LuWO5 in C2/c
functional: r2SCAN+U
bulk modulus: 23 GPa

Ag2HgSnSe4 in Pmn21, elements: metals
functional: r2SCAN+rVV10
energy of the cheapest swap of two unlike atoms: 0.12 eV